Cu<sub>4</sub>Ag<sub>2</sub>PtNi (P4/mmm, No. 123) (-2.4% biaxial strain in the (001) plane) was studied in EAM (force field), where its volume equals 13 Å³/atom.

Within DFT-PBE, bismuth-IV (+1% biaxial strain in the (001) plane, other dimensions held) is found to have a density of states within about 0.2 eV of the Fermi level of 0.536 states/eV per atom, an energy relative to the unstrained cell of 1.587 meV/atom and a mean in-plane stress, positive in tension of 0.826 GPa.

AlInLi<sub>2</sub>Te<sub>4</sub> (I-4, No. 82) was studied in DFT-PBE, where its electron effective mass equals 0.21 m_e.

NiCaO<sub>2</sub> (R-3m, No. 166) was studied in DFT-PBEsol, where its hole mass (harmonic mean over directions) equals 0.979 m_e and its largest spin moment on one atom equals 1.502 μB.